Calculated properties

| Crystal | Case | Method | Remark | Result |
|---|---|---|---|---|
| Mo at the Ir(111)/TiN(111) coincidence interface with Ti-terminated TiN | substituting on the most compressed Ir site, one solute atom per 1.02 nm², matched at 16:13 surface cells, rotated by 13.9°, TiN strained by 0.8% and 0.8% | r²SCAN | not checked against measurements; an idealized interface, with no sites tried inside the TiN | energy of the segregated solute minus that of the solute on a substitutional site in bulk Ir 0.27 eV |
| Mn segregant at the Al-terminated Ir(111)/α-Al2O3(0001) coincidence interface | most stable interstitial site, one solute atom per 0.77 nm², matched at 3:1 surface cells, rotated by 30°, Al2O3 strained by -1.1% and -1.1% | r²SCAN | not checked against measurements; an idealized interface, with no sites tried inside the Al2O3; the cell's two interfaces act on each other across the thin layer | energy of the segregated solute minus that of the solute on a substitutional site in bulk Ir 0.51 eV |
| tin at the coincidence-lattice interface of iridium (111) with the oxygen-terminated (0001) face of α-quartz SiO2 | substituting for Ir 0.3 Å from the interface plane, one solute atom per 0.83 nm², matched at 13:4 surface cells, rotated by 13.9°, SiO2 strained by -0.4% and -0.4% | r²SCAN | not checked against measurements; an idealized interface, with no sites tried inside the SiO2; the partner has distorted | energy of the segregated solute minus that of the solute on a substitutional site in bulk Ir -1.54 eV |
| interfacial Ti in coherently matched Ir(111)/Ru(0001) | one solute atom per 0.77 nm², matched at 1:1 surface cells, rotated by 0°, Ru strained by 0.5% and 0.5% | r²SCAN | not checked against measurements; an idealized interface, with no sites tried inside the Ru | solute segregation energy to the lowest-energy site from a substitutional site in bulk Ir (negative if bound) 0.16 eV |
| interfacial Ta in the Ir(111)/Si3N4(0001) coincidence interface (beta polymorph of Si3N4) | one solute atom per 1.60 nm², matched at 25:3 surface cells, rotated by 30°, Si3N4 strained by 3.2% and 3.2% | RPBE | not checked against measurements; an idealized interface, with no sites tried inside the Si3N4 | solute segregation energy to the lowest-energy site from a substitutional site in bulk Ir (negative if bound) -0.75 eV |
| Mg impurity in the Σ5 (001) twist GB of fcc Ir | one solute atom per 0.74 nm² | r²SCAN | this method missed its lab check | solute segregation energy to the lowest-energy site from a substitutional site in bulk Ir (negative if bound) -0.50 eV |